Computed values

- InGa2SbAs2 (P3m1): DFT (LDA) density of states within about 0.4 eV of the Fermi energy 0.049 states/eV per atom
- intermetallic LuLaPt2Bi2 (R3m, No. 160), neutral Pt vacancy defect (next to 4 Bi, 1 La and 3 Lu), cell size N_atoms = 24: DFT-PBE density of states within about 0.4 eV of the Fermi energy 0.139 states/eV per atom
- Zr5CuPb3 (P63/mcm), Ni substituting for Cu, 1 in 4: DFT-PBE density of states within about 0.4 eV of the Fermi energy 0.809 states/eV per atom
- CoNiO3 (cobalt nickel oxide) (R-3, No. 148), neutral Ni-on-Co antisite, cell size N_atoms = 40: DFT-PBEsol density of states within about 0.4 eV of the Fermi energy 0.538 states/eV per atom, spin polarization near the Fermi level 39.47 %, net spin magnetic moment per cell 8.721 μ_B, largest local magnetic moment (spin contribution) 0.835 μ_B
- CSi7 (P-43m, No. 215), neutral Cu at an interstitial site, cell size N_atoms = 32: DFT-PBEsol (remark: doubtful) density of states within about 0.4 eV of the Fermi energy 0.159 states/eV per atom
- intermetallic Rh2Sn (Pnma, No. 62), Sn-site Ga, substituted fraction x = 1/8: DFT-PBEsol density of states within about 0.4 eV of the Fermi energy 0.736 states/eV per atom
- HfTaNbC3 (hafnium tantalum niobium carbide) (I4mm, No. 107): DFT (r2SCAN) density of states within about 0.4 eV of the Fermi energy 0.301 states/eV per atom
- B20 nickel monosilicide, Ni-site Cu, Cu doping level: 12.5%: DFT-PBEsol density of states within about 0.4 eV of the Fermi energy 0.399 states/eV per atom
- CrGe2Se3 (Immm, No. 71): WC density of states within about 0.4 eV of the Fermi energy 0.289 states/eV per atom, spin polarization near the Fermi level 95.41 %, largest local magnetic moment (spin contribution) 3.565 μ_B
- intermetallic CoNiCu (I4mm, No. 107), neutral Ni vacancy defect, cell size N_atoms = 27: DFT-PBEsol density of states within about 0.4 eV of the Fermi energy 1.026 states/eV per atom, spin polarization near the Fermi level -62.79 %, net spin magnetic moment per cell 19.19 μ_B, largest local magnetic moment (spin contribution) 1.768 μ_B
- Fe6AlInC2 (Fm-3m), Hf substituting for Fe, 8.33% Hf: r2SCAN+rVV10 density of states within about 0.4 eV of the Fermi energy 0.633 states/eV per atom, spin polarization near the Fermi level -46.88 %, net spin magnetic moment per cell 23.86 μ_B, largest local magnetic moment (spin contribution) 2.306 μ_B
- ordered PdGe0.5Si0.5 (Pmc21, No. 26): DFT-PBEsol density of states within about 0.4 eV of the Fermi energy 0.293 states/eV per atom